Computed values

Cr3Ta4 [I4/mmm]
functional: DFT (PBEsol)
density ρ: 14.07 g/cm3
average nearest-neighbor distance ⟨dNN⟩: 2.646 angstrom
unit-cell parameter a: 3.083 angstrom
lattice parameter c: 21.85 angstrom
mean distance between the chromium site and the 8 closest atoms: 2.656 angstrom

AlPt3 [P-6m2]
functional: r2SCAN meta-GGA
density ρ: 16.96 g/cm3
average nearest-neighbor distance ⟨dNN⟩: 2.597 angstrom
unit-cell parameter a: 2.836 angstrom
lattice parameter c: 8.604 angstrom
mean distance between the platinum site and the 12 closest atoms: 2.803 angstrom
observed: AlPt3 (phase not stated): density = 17.453 g/cm³ (X-ray)

InTaO2 [R-3m]
functional: r2SCAN meta-GGA
density ρ: 9.285 g/cm3
average nearest-neighbor distance ⟨dNN⟩: 2.220 angstrom
unit-cell parameter a: 3.007 angstrom
lattice parameter c: 22.45 angstrom
mean distance between the tantalum site and the 6 closest atoms: 2.115 angstrom

FeCaO4 [I41/a]
functional: HSE06 hybrid DFT
density ρ: 3.568 g/cm3
average nearest-neighbor distance ⟨dNN⟩: 1.765 angstrom
unit-cell parameter a: 5.003 angstrom
lattice parameter c: 11.90 angstrom
mean distance between the iron site and the 4 closest atoms: 1.627 angstrom

As2Te2Se [P21/m]
functional: r2SCAN meta-GGA
density ρ: 5.584 g/cm3
average nearest-neighbor distance ⟨dNN⟩: 2.661 angstrom
unit-cell parameter a: 5.843 angstrom
lattice constant b: 3.870 angstrom
mean first-shell distance at the As site: 3.003 angstrom

GaIn4Sb5 [I-4]
functional: r2SCAN meta-GGA
density ρ: 5.585 g/cm3
average nearest-neighbor distance ⟨dNN⟩: 2.749 angstrom
unit-cell parameter a: 10.22 angstrom
lattice parameter c: 6.472 angstrom
mean distance between the antimony site and the 4 closest atoms: 2.803 angstrom

Pb3Ti8Ge [Imm2]
functional: r2SCAN meta-GGA
density ρ: 8.210 g/cm3
average nearest-neighbor distance ⟨dNN⟩: 2.703 angstrom
unit-cell parameter a: 4.726 angstrom
lattice constant b: 11.26 angstrom
lattice parameter c: 8.185 angstrom
mean Ge–neighbor distance (11 nearest neighbors): 2.852 angstrom

ZnCdMgTe3 [P1]
functional: DFT (PBEsol)
density ρ: 5.108 g/cm3
average nearest-neighbor distance ⟨dNN⟩: 2.686 angstrom
unit-cell parameter a: 7.729 angstrom
lattice constant b: 7.745 angstrom
lattice parameter c: 7.762 angstrom
mean distance between the tellurium site and the 4 closest atoms: 2.743 angstrom

Al4Pd5Ag [P4/mmm]
functional: r2SCAN meta-GGA
density ρ: 8.526 g/cm3
average nearest-neighbor distance ⟨dNN⟩: 2.623 angstrom
unit-cell parameter a: 3.014 angstrom
lattice parameter c: 16.04 angstrom
mean distance between the silver site and the 14 closest atoms: 2.972 angstrom

SiTe2 [Fdd2]
functional: r2SCAN meta-GGA
density ρ: 3.957 g/cm3
average nearest-neighbor distance ⟨dNN⟩: 2.522 angstrom
unit-cell parameter a: 12.23 angstrom
lattice constant b: 25.45 angstrom
lattice parameter c: 9.170 angstrom
mean distance between the silicon site and the 4 closest atoms: 2.527 angstrom
observed: SiTe2 (CdI2 type, P-3m1): density = 4.39 g/cm³ (pycnometry)

GaRbCs2F6 [R-3]
functional: DFT (PBEsol)
density ρ: 4.678 g/cm3
average nearest-neighbor distance ⟨dNN⟩: 2.237 angstrom
unit-cell parameter a: 6.458 angstrom
lattice parameter c: 15.77 angstrom
mean distance between the gallium site and the 6 closest atoms: 1.912 angstrom

TiRuW2N4 [Amm2]
functional: r2SCAN meta-GGA
density ρ: 11.77 g/cm3
average nearest-neighbor distance ⟨dNN⟩: 2.113 angstrom
unit-cell parameter a: 2.850 angstrom
lattice constant b: 5.655 angstrom
lattice parameter c: 10.03 angstrom
mean distance between the ruthenium site and the 6 closest atoms: 2.305 angstrom

KH2N [Cm]
functional: HSE06 hybrid DFT
density ρ: 1.611 g/cm3
average nearest-neighbor distance ⟨dNN⟩: 1.442 angstrom
unit-cell parameter a: 6.930 angstrom
lattice constant b: 4.560 angstrom
lattice parameter c: 3.804 angstrom
conventional unit-cell parameter β: 109.1 deg
observed: KH2N (P21/m): density = 1.62 g/cm³

CdS [P3221]
functional: rev-vdW-DF2
density ρ: 5.522 g/cm3
average nearest-neighbor distance ⟨dNN⟩: 2.531 angstrom
unit-cell parameter a: 3.978 angstrom
lattice parameter c: 9.513 angstrom
mean distance between the cadmium site and the 2 closest atoms: 2.531 angstrom
observed: CdS (P63mc): density = 4.8 g/cm³ (Ag-activated scintillator)

ZnPd3 [Pm-3m], +1.5% biaxial strain parallel to (001)
functional: r2SCAN meta-GGA
density ρ: 10.96 g/cm3
average nearest-neighbor distance ⟨dNN⟩: 2.724 angstrom
shortest Zn nearest-neighbour distance: 2.724 angstrom
longest Zn–X distance (X = first-shell neighbor): 2.779 angstrom
lattice strain Δd/d0 of the (001) planes: -2.580 %

Ag2Ta3 [Fmmm]
functional: r2SCAN meta-GGA
density ρ: 14.37 g/cm3
average nearest-neighbor distance ⟨dNN⟩: 2.809 angstrom
mean Ag–neighbor distance (14 nearest neighbors): 3.030 angstrom

AlZnB4 [Immm]
functional: r2SCAN meta-GGA
density ρ: 4.305 g/cm3
average nearest-neighbor distance ⟨dNN⟩: 1.960 angstrom
unit-cell parameter a: 3.025 angstrom
lattice constant b: 5.237 angstrom
lattice parameter c: 6.604 angstrom
mean distance between the zinc site and the 12 closest atoms: 2.406 angstrom

LiSr [P4/mmm]
functional: DFT (PBEsol)
density ρ: 2.137 g/cm3
average nearest-neighbor distance ⟨dNN⟩: 3.628 angstrom
mean Sr–neighbor distance (12 nearest neighbors): 3.814 angstrom
mean Li–neighbor distance (12 nearest neighbors): 3.814 angstrom

CdSr2O3 [Immm]
functional: r2SCAN meta-GGA
density ρ: 5.928 g/cm3
average nearest-neighbor distance ⟨dNN⟩: 2.444 angstrom
unit-cell parameter a: 3.536 angstrom
lattice constant b: 5.059 angstrom
lattice parameter c: 10.51 angstrom
mean distance between the strontium site and the 6 closest atoms: 2.528 angstrom

Nb5W [Cmmm]
functional: DFT (PBEsol)
density ρ: 10.47 g/cm3
average nearest-neighbor distance ⟨dNN⟩: 2.796 angstrom
unit-cell parameter a: 4.592 angstrom
lattice constant b: 9.765 angstrom
lattice parameter c: 4.585 angstrom
mean distance between the tungsten site and the 8 closest atoms: 2.798 angstrom

InMgZr2 [I4/mmm]
functional: r2SCAN meta-GGA
density ρ: 6.117 g/cm3
average nearest-neighbor distance ⟨dNN⟩: 3.131 angstrom
unit-cell parameter a: 4.428 angstrom
lattice parameter c: 8.904 angstrom
mean distance between the magnesium site and the 12 closest atoms: 3.137 angstrom

ZnMgGeO4 [Imma]
functional: r2SCAN meta-GGA
density ρ: 5.277 g/cm3
average nearest-neighbor distance ⟨dNN⟩: 1.866 angstrom
unit-cell parameter a: 5.835 angstrom
lattice constant b: 5.892 angstrom
lattice parameter c: 8.286 angstrom
mean Mg–neighbor distance (6 nearest neighbors): 2.071 angstrom

Co2SbAsSe2 [P21]
functional: HSE06 hybrid DFT
density ρ: 7.808 g/cm3
average nearest-neighbor distance ⟨dNN⟩: 2.409 angstrom
unit-cell parameter a: 5.852 angstrom
lattice constant b: 5.851 angstrom
lattice parameter c: 5.871 angstrom
conventional unit-cell parameter β: 90.70 deg

PtMo3S7Te [P3m1]
functional: r2SCAN+D3(BJ)
density ρ: 6.048 g/cm3
average nearest-neighbor distance ⟨dNN⟩: 2.437 angstrom
unit-cell parameter a: 3.259 angstrom
lattice parameter c: 24.93 angstrom
mean distance between the platinum site and the 6 closest atoms: 2.414 angstrom

Co3RuZr2 [R-3m]
functional: r2SCAN meta-GGA
remark: doubtful: the cells may be in different spin or electronic states, so their differences needn't come from the stated change
density ρ: 9.017 g/cm3
average nearest-neighbor distance ⟨dNN⟩: 2.593 angstrom
unit-cell parameter a: 4.884 angstrom
mean distance between the zirconium site and the 16 closest atoms: 2.924 angstrom

Ga4HgP4Te [R3m]
functional: r2SCAN meta-GGA
density ρ: 5.367 g/cm3
average nearest-neighbor distance ⟨dNN⟩: 2.406 angstrom
unit-cell parameter a: 3.944 angstrom
lattice parameter c: 50.36 angstrom
mean distance between the phosphorus site and the 4 closest atoms: 2.394 angstrom

InPdHf4 [P2/m]
functional: DFT (PBEsol)
density ρ: 12.84 g/cm3
average nearest-neighbor distance ⟨dNN⟩: 2.990 angstrom
mean Hf–neighbor distance (14 nearest neighbors): 3.208 angstrom

Sn2MgP2 [Cmc21]
functional: DFT (PBEsol)
density ρ: 4.510 g/cm3
average nearest-neighbor distance ⟨dNN⟩: 2.594 angstrom
unit-cell parameter a: 4.011 angstrom
lattice constant b: 13.88 angstrom
lattice parameter c: 8.563 angstrom
mean first-shell distance at the P site: 2.939 angstrom

MnCuGdGe2 [I-4m2]
functional: DFT (PBEsol)
density ρ: 8.309 g/cm3
average nearest-neighbor distance ⟨dNN⟩: 2.559 angstrom
unit-cell parameter a: 4.007 angstrom
lattice parameter c: 10.48 angstrom
mean distance between the gadolinium site and the 16 closest atoms: 3.198 angstrom

CoSrO2 [P3121]
functional: r2SCAN meta-GGA
density ρ: 4.906 g/cm3
average nearest-neighbor distance ⟨dNN⟩: 2.052 angstrom
unit-cell parameter a: 5.660 angstrom
lattice parameter c: 6.535 angstrom
mean Co–neighbor distance (4 nearest neighbors): 1.954 angstrom

Pt2Sn2S6TeSe [Cm]
functional: r2SCAN+D3(BJ)
density ρ: 6.362 g/cm3
average nearest-neighbor distance ⟨dNN⟩: 2.522 angstrom
unit-cell parameter a: 23.71 angstrom
lattice constant b: 3.681 angstrom
lattice parameter c: 6.373 angstrom
conventional unit-cell parameter β: 105.6 deg

AlZnScO4 [Imma]
functional: r2SCAN meta-GGA
density ρ: 4.491 g/cm3
average nearest-neighbor distance ⟨dNN⟩: 1.956 angstrom
unit-cell parameter a: 5.839 angstrom
lattice constant b: 6.059 angstrom
lattice parameter c: 8.416 angstrom
mean distance between the aluminum site and the 6 closest atoms: 1.944 angstrom